Compound, Symmetry, Method, Remark, Result
Ba8RhAu2Sb, P2/m, r²SCAN, -, mean Ba Bader volume 44.5 Å3; mean Rh Bader volume 47.8 Å3; mean Au Bader volume 59.0 Å3; mean Sb Bader volume 66.4 Å3
MoRh6Zn, P4/mmm, r²SCAN, -, electric field gradient V_zz at Mo -0.20 ×10²¹ V/m²; EFG asymmetry parameter η at the Mo site 0.00; modulus of the molybdenum nuclear quadrupole coupling e²Qq/h 0.108 MHz; highest zero-field quadrupole resonance frequency of the Mo nuclei 0.033 MHz; electric field gradient V_zz at Zn 1.40 ×10²¹ V/m²; EFG asymmetry parameter η at the Zn site 0.00
C10H7Br5O2, Cc, r2SCAN+rVV10, -, Br 4p orbital occupancy per atom 4.9; VBM-referenced center of mass of the occupied Br 4p partial DOS -2.38 eV
wurtzite cobalt monoxide, -, r2SCAN+U shifted to the HSE06 gap, -, calculated blueshift of the absorption onset from the bandgap 1.17 eV; direct absorption onset at α = 10 μm⁻¹ 4.05 eV; direct-transition absorption coefficient α(589 nm) 0.00 per μm; maximum theoretical PV efficiency for a 0.5-micrometer-thick absorber (direct absorption only) 2.6 %
Ca1 Mg14 Zr1, "P4/mmm, No. 123", r²SCAN, -, mean Ca Bader volume 16.6 Å3; mean Mg Bader volume 20.8 Å3; mean Zr Bader volume 64.4 Å3
Cu2Ti3W(PO4)6, P1, r2SCAN+U, -, E_hull 42 meV atom⁻¹; volumetric mass density 3.68 g cm⁻³
Al1 Au1 Ho1 Li1, "F-43m, No. 216", r2SCAN shifted to the HSE06 gap, 4f levels left out, long-wavelength refractive index 4.39; high-frequency dielectric constant ε_∞ 19.3; optical constant n at 589 nm 4.13; direct absorption onset at α = 1 μm⁻¹ 1.46 eV; calculated blueshift of the absorption onset from the bandgap 0.99 eV; direct absorption onset at α = 10 μm⁻¹ 1.50 eV
Ir4 Pb1 S8, "C2, No. 5", HSE06, -, "calculated minimum direct energy gap 1.19 eV; calculated SOC-corrected band gap 0.40 eV; calculated direct gap E_g,dir with spin-orbit coupling included 1.04 eV"
Pd2 Pt3 V3, "Immm, No. 71", r²SCAN, -, C44 125 GPa; C55 124 GPa; C66 131 GPa
Be2 F7 H4 Li2 N1, "Pnma, No. 62", r²SCAN, -, E_hull 0.0 meV atom⁻¹; cohesion energy 4.42 eV/atom; volumetric mass density 2.08 g cm⁻³
Au2 Ga2 Mg2 Y1, "R-3m, No. 166", r²SCAN, -, electric field gradient V_zz at Y 0.52 ×10²¹ V/m²; EFG asymmetry parameter η at the Y site 0.00; electric field gradient V_zz at Mg -0.43 ×10²¹ V/m²; EFG asymmetry parameter η at the Mg site 0.00; modulus of the magnesium nuclear quadrupole coupling e²Qq/h 2.07 MHz; highest zero-field quadrupole resonance frequency of the Mg nuclei 0.620 MHz
B3 Hf1 Ti1, "Cmcm, No. 63", r²SCAN, -, ħω_p 4.11 eV; rms Fermi velocity ⟨v_F²⟩^(1/2) 4.41 ×10⁵ m/s; ρ_0λ product 14.1 ×10⁻¹⁶ Ω m²; min. plasma freq. 3.24 eV; plasma frequency along the direction where it is highest 4.96 eV; figure of merit ρλ along the optimal transport axis 9.52 ×10⁻¹⁶ Ω m²
C5H11Cl2O3V, "P-1, No. 2", r2SCAN+rVV10, -, V 3d orbital occupancy per atom 3.1; VBM-referenced center of mass of the occupied V 3d partial DOS -3.09 eV; H 1s orbital occupancy per atom 0.7; VBM-referenced center of mass of the occupied H 1s partial DOS -4.33 eV; C 2p orbital occupancy per atom 3.0; VBM-referenced center of mass of the occupied C 2p partial DOS -3.99 eV
BaPbOS, Pca21, r2SCAN+rVV10, -, electric field gradient V_zz at Ba 9.71 ×10²¹ V/m²; EFG asymmetry parameter η at the Ba site 0.69; modulus of the barium nuclear quadrupole coupling e²Qq/h 55.4 MHz; highest zero-field quadrupole resonance frequency of the Ba nuclei 29.8 MHz; electric field gradient V_zz at Pb -49.8 ×10²¹ V/m²; EFG asymmetry parameter η at the Pb site 0.27
Ag1 Be1 F3, "C2/c, No. 15", r²SCAN, -, E_hull 9 meV atom⁻¹; cohesion energy 4.43 eV/atom; volumetric mass density 4.69 g cm⁻³
Ca2AgBi, P4/mmm, r2SCAN+rVV10, -, E_f -0.64 eV/atom
Cr2 Ga1 K1 O8, "P-3, No. 147", HSE06, -, calculated E_gap 3.89 eV
O6 Ra2 Sn1 Zr1, "Fm-3m, No. 225", HSE06, -, calculated E_gap 5.50 eV
ScZrRh, Cmcm, r²SCAN, -, C11 146 GPa; C12 98.8 GPa; C13 59.1 GPa; C22 187 GPa; C23 69.0 GPa; C33 179 GPa
La2 O5 Ra1 Zn1, "I4/mcm, No. 140", r²SCAN, -, mean Ra Bader volume 25.6 Å3; mean La Bader volume 17.7 Å3; mean Zn Bader volume 10.8 Å3; mean O Bader volume 13.9 Å3
C14H14MnN10, P-1, r2SCAN+rVV10, -, C45 -1.6 GPa; C46 1.2 GPa; C56 -1.5 GPa
RbCu2MnCl8, P-1, HSE06, -, calculated minimum direct energy gap 1.70 eV
Ca1 Cu1 P2, "Fmm2, No. 42", r²SCAN, -, colour parameter L* 66; a* coordinate in CIELAB color space 3; yellowness (b*) 4; chroma (C*_ab) 5
Ag1 Hf2 Sc2, "I4/mmm, No. 139", r²SCAN, -, electric field gradient V_zz at Sc -0.76 ×10²¹ V/m²; EFG asymmetry parameter η at the Sc site 0.00; modulus of the scandium nuclear quadrupole coupling e²Qq/h 4.05 MHz; highest zero-field quadrupole resonance frequency of the Sc nuclei 0.868 MHz; electric field gradient V_zz at Hf -1.73 ×10²¹ V/m²; EFG asymmetry parameter η at the Hf site 0.00